Computed values

* InAl4Sb5 (R3m), (11-20) surface, 6.6 Å film: DFT (PBEsol) mean nearest-neighbour distance 2.682 Å, film thickness measured between the outermost atomic centers 5.236 Å, smallest interatomic separation 2.652 Å
* (100) HfTiGe$_2$Si$_2$ surface (C2, monoclinic), 4.4 Å slab: DFT (PBE) mean nearest-neighbour distance 2.548 Å, film thickness measured between the outermost atomic centers 3.023 Å, smallest interatomic separation 2.493 Å
* (110) Ti$_2$CoAl$_3$ surface (P4mm, tetragonal), 6.1 Å slab: DFT (PBEsol) mean nearest-neighbour distance 2.545 Å, film thickness measured between the outermost atomic centers 4.561 Å, smallest interatomic separation 2.332 Å
* In$_4$Ga$_2$Se$_3$S$_3$, 2D form: DFT (PBEsol) mean nearest-neighbour distance 2.476 Å, height difference Δz between the highest and lowest atoms 5.264 Å, unit-cell edge length a 3.819 Å, b 19.91 Å, average distance from In to its 4 nearest neighbors 2.592 Å, average distance from Ga to its 4 nearest neighbors 2.483 Å
* (100) SrCuZnGe$_2$ surface (I$\bar{4}$m2, tetragonal), 4.2 Å slab: DFT (PBEsol) mean nearest-neighbour distance 2.584 Å, film thickness measured between the outermost atomic centers 2.647 Å, smallest interatomic separation 2.423 Å
* (100) FeNi$_2$ surface (I4/mmm, tetragonal), 6.3 Å slab: DFT (PBE) mean nearest-neighbour distance 2.422 Å, film thickness measured between the outermost atomic centers 4.841 Å, smallest interatomic separation 2.414 Å
* (11$\bar{2}$0) HfTaN$_2$ surface (P$\bar{6}$m2, hexagonal), 4.5 Å slab: r2SCAN meta-GGA mean nearest-neighbour distance 2.039 Å, film thickness measured between the outermost atomic centers 2.961 Å, smallest interatomic separation 1.972 Å
* Sn2SSe3 (C2/m), sheet, 1 layer: PBE+D3(BJ) mean nearest-neighbour distance 2.657 Å, height difference Δz between the highest and lowest atoms 3.371 Å, unit-cell edge length a 3.790 Å, b 13.09 Å
* VSnSe4 (C2/m), sheet, 2 layers: PBE+D3(BJ) mean nearest-neighbour distance 2.529 Å, height difference Δz between the highest and lowest atoms 8.986 Å, mean interlayer distance 5.808 Å
* CsMgCl3 (P63/mmc), (10-10) surface, 12.5 Å film: DFT (PBEsol) mean nearest-neighbour distance 2.687 Å, film thickness measured between the outermost atomic centers 10.19 Å, smallest interatomic separation 2.464 Å
* B-Ta2O5 (C2/c), (001) surface, 10.7 Å film: r2SCAN meta-GGA mean nearest-neighbour distance 1.863 Å, film thickness measured between the outermost atomic centers 11.87 Å, smallest interatomic separation 1.736 Å
* BN (P-6m2), sheet, 2 layers: rev-vdW-DF2 mean nearest-neighbour distance 1.450 Å, height difference Δz between the highest and lowest atoms 3.283 Å, mean interlayer distance 3.282 Å